{"formula": "Al4Ti3Zn2", "sg": "C2/m", "xc": "r²SCAN", "occupation n_3d per Ti atom": 3.1, "E_F-referenced center of mass of the occupied Ti 3d partial DOS [eV]": -1.67, "occupation n_3d per Zn atom": 9.9, "E_F-referenced center of mass of the occupied Zn 3d partial DOS [eV]": -7.92, "occupation n_3p per Al atom": 2.7, "E_F-referenced center of mass of the occupied Al 3p partial DOS [eV]": -3.53}
{"formula": "Al2LaPd2", "sg": "I4/mmm", "xc": "r²SCAN", "unscreened Drude plasma frequency ħω_p [eV]": 5.66, "lowest principal unscreened plasma frequency [eV]": 3.57, "lowest plasmon energy [eV]": 12.81, "Q_LSP (−ε′/ε″) at 633 nm": 1.0, "solar-weighted absorptance of an optically thick sample [%]": 32, "VLT (10 nm film) [%]": 40}
{"formula": "BaPb(BO3)2", "sg": "R-3", "xc": "r²SCAN", "r2SCAN gap without SOC [eV]": 2.51}
{"formula": "Cs5F12Np2", "sg": "P-1", "xc": "r2SCAN+U", "transport spin polarisation [%]": 100}